Simulation summary

[r2SCAN+rVV10] (21-31) Ag3Au3Ge10P12 surface in #160 (remark: may be polar): surface energy = 0.99 J/m²
[DFT (r2SCAN)] (21-1) CdZnGe2AsP3 surface in #1 (remark: may be polar): surface energy = 0.80 J/m²
[r2SCAN+rVV10] (01-16) CdTiSnSe4Br2 surface in #156: surface energy = 0.29 J/m²
[r2SCAN+rVV10] (100) Mg2Zn2N2IBr surface in #61: surface energy = 0.87 J/m²
[DFT (r2SCAN)] PtSc6N4 in I4/mmm, (001) surface: surface energy = 1.40 J/m²
[r2SCAN+rVV10] (137) PtTe8 surface in #69: surface energy = 0.42 J/m²
[r2SCAN+rVV10] (11-22) Pb3Bi2Te6 surface in #151: surface energy = 0.36 J/m²
[DFT (r2SCAN)] (10-11) Bi3O3S surface in #162 (remark: perhaps lowered by a distortion): surface energy = 0.17 J/m²
[DFT (r2SCAN)] (211) Sr4Re6O19 surface in #197: surface energy = 1.13 J/m²
[DFT (r2SCAN)] (311) WMo2Tc surface in #225: surface energy = 3.25 J/m²
[r2SCAN+rVV10] (01-12) BeThN2 surface in #166: surface energy = 0.98 J/m²
[r2SCAN+rVV10] CTe2 (carbon ditelluride) in #64, (110)-oriented surface: surface energy = 0.16 J/m²